Formula; Symmetry; System; Method; Remark; Result
LaGaOS2; Pbcm; (011) surface, ending in GaS over La, from the bulk band edges; r2SCAN; -; electron affinity 3.05 eV
ZnGeAs1.25P0.75; I-42d; random alloy; r2SCAN; -; volume 21.5 A^3/atom
(111)-oriented antiperovskite PbCa3O surface; Pm-3m, No. 221; terminated by a half layer of O, with Ca3Pb beneath, from the bulk band edges; HSE06; -; ionization potential 3.56 eV
ZnSn0.375Si0.625P2; I-42d; random alloy; r2SCAN; -; "mean nearest-neighbour Sn–P distance 2.49 Å; mean nearest-neighbour Si–P distance 2.27 Å"
(010)-oriented Lu2O4 surface; C2/m, No. 12; LuO2-terminated, with LuO2 beneath, from the bulk band edges; HSE06; -; electron affinity -0.22 eV
CaMgGe; Pnma; Co on Mg's site; r²SCAN with HSE06 band edges; further charges may be stable; unpaired electron number in the q = -1 state 2
ErCu4Au; F-43m; (111) surface, ending in 3 Cu over Au and, on the other side, ending in Er over Cu; r2SCAN; -; "avg. surface energy γ_s 1.57 J/m²; tensile surface stress averaged over both faces and all in-plane directions 1.7 N/m"
CdHgS2; Pna21, No. 33; neutral V_{Hg}, Hg-rich; r²SCAN+rVV10; -; ΔM_tot 0.0 Bohr magnetons
(114)-oriented Ag4Ca3Ge4 surface; Immm, No. 71; Ag-terminated, with Ge beneath; r2SCAN; -; surface relaxation Δz of the outer Ag atoms (relative to the slab center, outward positive) -0.63 Å
AlZnON; Pmc21, No. 26; V_{O}; r²SCAN with HSE06 band edges; further charges may be stable; spectral width of the emission at room temperature (e⁻ capture, initial q = +1) 0.57 eV
MgO; -; (V_{Mg} + V_{O}) complex; PBE0; -; "(+1/0) donor level above the valence band 0.84 eV; (0/−1) acceptor level above the valence band 4.19 eV; (−1/−2) double acceptor level above the valence band 5.39 eV"
(001)-oriented FeTeO3F surface; P21/c, No. 14; F-terminated, with FeO beneath, from the bulk band edges; r²SCAN+U; -; electron affinity 5.84 eV
Ti5Ga3; P63/mcm; (10-11) surface, ending in Ga over Ti and Ti; r2SCAN; -; surface energy σ 1.99 J/m²
Ba2MgO3; C2/c; (10-1) surface, ending in BaMg over BaO2; r2SCAN; -; directionally averaged tensile surface stress 0.5 N/m
Ag2MgSnSe4; I-4; Se vacancy; HSE06; further charges may be stable; "(+2/0) transition level above the valence band 0.29 eV; (+2/0) transition level below the conduction band 1.02 eV"
(131)-oriented NiScSi3 surface; Cmmm, No. 65; NiSi3-terminated, with 2 Sc beneath; r2SCAN; -; electron work function 4.40 eV
PtMn2S6; C2/m, No. 12; -; r²SCAN+rVV10; -; "energy of exfoliation 19.1 meV Å⁻²; exfoliation energy per atom 64 meV per atom; exfoliation energy relative to a lower-energy bulk stacking 19.7 meV Å⁻²"
(111)-oriented NaSbF6 surface; Fm-3m, No. 225; terminated by a half layer of Na, with 3 F beneath; r2SCAN; -; surface relaxation Δz of the outer Na atoms (relative to the slab center, outward positive) -1.79 Å
Mg8IrAu2; C2/m; (010) surface, ending in Mg8IrAu2 over Mg8IrAu2; r2SCAN; -; electron work function 3.84 eV
BaCr0.5Co0.5P2O7; P-1; random alloy; r²SCAN+U; -; formation energy -2.69 eV/atom
(100)-oriented Ga5Y3 surface; Pnma, No. 62; Ga-terminated, with Ga and 2 Y beneath; r2SCAN; -; directionally averaged tensile surface stress 0.7 N/m
(001)-oriented Ti2Si2O7 surface; C2/m, No. 12; Si-terminated, with O beneath, from the bulk band edges; HSE06; -; ionization potential 5.73 eV
(0001)-oriented Ir3TmB2 surface; P6/mmm, No. 191; terminated by 3 Ir, with TmB2 beneath and, on the other side, TmB2-terminated, with 3 Ir beneath; r2SCAN; -; "avg. surface energy γ_s 2.43 J/m²; tensile surface stress averaged over both faces and all in-plane directions 2.8 N/m"
Si; Fd-3m; Fe migration by the interstitial mechanism, diamond-cubic, charge 0, unpaired electrons: 2; r2SCAN; -; 3D migration barrier 0.74 eV
(111)-oriented Zn6PtIrBa2 surface; Fm-3m, No. 225; Pt-terminated, with BaZn3 beneath and, on the other side, BaZn3-terminated, with Ir beneath; r2SCAN; -; "avg. surface energy γ_s 1.03 J/m²; tensile surface stress averaged over both faces and all in-plane directions 0.5 N/m"
AgYBaTe3; Cmcm, No. 63; Zr_{Y}; r²SCAN+rVV10 with HSE06 band edges; further charges may be stable; "unpaired electron number in the q = +1 state 0.00; unpaired electron number in the q = 0 state 1"
ErPO4; I41/amd; C on O's site; HSE06; "further charges may be stable; 4f levels left out"; "(0/−1) acceptor level above the valence band 4.19 eV; (0/−1) acceptor level below the conduction band 3.90 eV; (−1/−2) double acceptor level above the valence band 5.27 eV; (−1/−2) double acceptor level below the conduction band 2.81 eV"
(10-11)-oriented CdGeO3 ilmenite surface; -; O-terminated, with Ge beneath, from the bulk band edges; r2SCAN; -; electron affinity 5.82 eV
C19H20O; Cmc21; -; r²SCAN+rVV10; -; formation energy -0.10 eV/atom
(311)-oriented Nowotny–Juza ZnLiN surface; -; terminated by a half layer of Li, with Zn beneath, from the bulk band edges; r2SCAN; -; electron affinity 2.60 eV
(110)-oriented CuBa2Ge2O7 surface; P-421m, No. 113; Ba-terminated, with 2 O beneath, from the bulk band edges; HSE06; -; ionization potential 5.41 eV
Co1.5Rh0.5MnSn; Fm-3m, No. 225; statistically disordered mixed crystal; r2SCAN; -; "mean nearest-neighbour Co–Mn distance 2.60 Å; mean nearest-neighbour Co–Sn distance 2.61 Å; mean nearest-neighbour Rh–Mn distance 2.66 Å; mean nearest-neighbour Rh–Sn distance 2.65 Å"